DFT results

Calculations on the Nb(110) surface carrying 1.1 adsorbed fluorine atoms per nm², with no termination before adsorption (lateral cell area of 0.92 nm²) with r2SCAN+rVV10 (remark: from a provisional projection) yield a mean F-Nb ICOHP for added F bonded to 3 Nb of -2.16 eV and a ⟨ICOBI⟩(F–Nb), added F, CN_Nb = 3 of 0.23.